DFT results

## zinc-blende magnesium selenide
DFT (r2SCAN) results
density: 3.26 g/cm³
energy above competing phases: 5 meV/atom
cohesive energy: 3.59 eV/atom
measured: MgSe (cubic): density 4.2 g/cm³; MgSe (phase not stated): cohesive energy 662 kJ/mol (heats of formation)

## CaIrO3-type sodium magnesium trifluoride
DFT (r2SCAN) results
density: 3.18 g/cm³
energy above competing phases: 28 meV/atom
cohesive energy: 4.57 eV/atom
measured: NaMgF3 (neighborite, perovskite type, Pcmn, Pnma): density 3.058 g/cm³ (X-ray density)